{"formula": "XeBr₂ (xenon(II) bromide)", "sg": "I4/mmm", "xc": "SevenNet-0+D3(BJ) (machine-learned potential)", "remark": "doubtful: it relaxed to a cell whose proportions differ from the given one's by over 8%", "atomic volume [Å³ per atom]": 40.2}
{"formula": "W2GeSi3", "sg": "P4/mmm", "xc": "PBEsol", "elastic tensor component C33 [GPa]": 515.3, "elastic tensor component C44 [GPa]": 197.7, "isotropic Poisson ratio (VRH)": 0.172, "longitudinal wave speed cL in a polycrystal [km/s]": 6.677, "shear sound speed (polycrystalline) [km/s]": 4.204, "Debye characteristic temperature from elastic data [K]": 575.1}